DFT (r2SCAN) gives BiPSn4Te4 (201) (Cm) a surface formation energy of 0.22 J/m2.
DFT (r2SCAN) gives LiN4TiVZn (12-1) (Pc) a surface formation energy of 1.09 J/m2.